Calculated properties

PBEsol predicts that the band of the antisymmetric N-C stretch of CH3 bonded to N (mixed with the rock of CH3 bonded to C; 2 modes per cell) at the reacting site after the step O-H* + Mo(NtBu)2(NMe2)2 → O-Mo(NtBu)2(NMe2)* + HNMe2 on hydroxylated (101) face of α-cristobalite SiO2 with 4.9 OH nm⁻² present as single silanols (1.6 nm² cell) (remark: not checked against measurements; the product may have lower forms) has an infrared intensity (per cell, field normal to the surface) of 0.2 km/mol.